Calculated properties

formula	system	method	remark	result
polar orthorhombic HfO2 (No. 29) with Al on 6.25% of cation sites, filling adjacent cation planes perpendicular to the b axis one after another, and compensating vacancies on 1.56% of O sites	mechanically free, Hf30Al2O63 cell, monodomain, long axis as 1, polarization as 3, sign of P taken from the fluorite reference	r²SCAN+rVV10	not checked against measurements	elastic constant C44 86 GPa; elastic constant C55 73 GPa; elastic constant C66 116 GPa
Mg-Si co-doped h-BN-like GaN (4.17% Mg, 4.17% Si of cation sites), constrained to be planar	stress-free, Ga44Mg2Si2N48 SQS supercell, one configuration	r²SCAN+rVV10	the same calculation in HSE06 missed its lab check	computed band gap (counting any defect levels) 1.93 eV